Calculated properties

## fluorine-terminated m-HfO₂(001) with a bridging F density of 7.6 nm⁻², surface O atom (bonded to 2 Hf, and to B of the adsorbate; 0.2 Å below the adsorbate-free surface's top heavy atom) beside reacted B2H6 (rearranged), adsorbate coverage of 0.95 per nm²
PBEsol ΔSCF on r²SCAN+rVV10 geometries results
remark: its lab check passed, but had no case like this; one of several forms of this termination; the surface is metastable, as it has a lower form; other products may be lower
binding energy Eb of the oxygen 1s level with respect to the vacuum level of the surface without adsorbates (calibrated to one measured line): 537.10 eV
O 1s core-level shift with respect to the substrate line: 0.58 eV

## α-cristobalite SiO2(101) with 4.9 single silanols per nm², O atom (in C2H6OSSb; bonded to C and Sb; accepting an H bond from O) of the adsorbed product of the step O-Sb(OEt)2* + H2S → O-Sb(OEt)(SH)* + EtOH (earlier: Sb(OEt)3 binds at O-H and loses OEt as EtOH), coverage 0.61 per nm²
PBEsol ΔSCF on r²SCAN+rVV10 geometries results
remark: its lab check passed, but had no case like this; the product may have lower forms; less sure, as electrons probably drifted into a level that the hole pulls down
binding energy Eb of the oxygen 1s level with respect to the vacuum level of the surface without adsorbates (calibrated to one measured line): 537.43 eV
O 1s core-level shift with respect to the substrate line: -0.51 eV